Simulation summary

## SrCaMo2O8 (I-4, No. 82)
TASK results
remark: doubtful
directionally averaged hole effective mass (harmonic mean): 2.752 m0

## Ca2Au3Al4Si2 (Cmmm), (110) surface, 8.1 Å film
PBEsol results
work function φ: 4.1 eV

## Mo2Ir3Co3 (Amm2, No. 38)
r2SCAN results
lattice parameter along the a axis: 4.255 Å
b lattice parameter: 5.373 Å
lattice constant c: 9.308 Å
crystal density: 14.76 g/cc
average nearest-neighbor distance: 2.630 Å
average distance from Mo to its 12 nearest neighbors: 2.662 Å

## HfNi4Al3 (R-3m, No. 166), cadmium substituting for aluminum (8-fold site), 1-in-12 replacement
HSE06 results
DOS within ~0.4 eV of EF: 0.350 states/eV per atom

## Ta4WMo5 (P4/mmm, No. 123), (110) face, 9.0 Å thick
r2SCAN results
remark: doubtful
DOS within ~0.2 eV of EF: 0.672 states/eV per atom

## Pb3CdSnTe5 (Cm, No. 8), (010) face, 4.5 Å thick
PBEsol results
E_surf: 0.2 J m⁻²

## PbSO (P2_13, No. 198)
OFR2 results
remark: doubtful: it includes the strain energy of another functional's geometry
heat of formation: -0.4 eV per atom

## V3Ir5 (Amm2)
optB88-vdW results
remark: doubtful: it includes the strain energy of another functional's geometry
heat of formation: -0.5 eV per atom